1. dimolybdenum trisulfide (P2_1/m, no. 11): r2SCAN0 spin moment of Mo 0.49 μB
2. molybdenum tribromide (Pmmn, no. 59): PBE+D3 spin moment of Mo 1.55 μB
3. delta-MoN (P63mc): PBE spin moment of Mo 0.00 μB
4. Mo3Sb7 (Im-3m): rev-vdW-DF2 spin moment of Mo 0.00 μB
5. cubic GaMo4S8: AM05 spin moment of Mo 0.15 μB
6. distorted rutile molybdenum dioxide: HSE06+D3 spin moment of Mo 0.49 μB
7. molybdenum pentafluoride (C2/m, no. 12): revPBE (remark: it relaxed far from the starting structure) spin moment of Mo 0.46 μB
8. Mo5Ge3 (P6_3/mcm, no. 193): OFR2 spin moment of Mo 0.00 μB
9. β-dimolybdenum nitride: HSE06+D3 spin moment of Mo 0.00 μB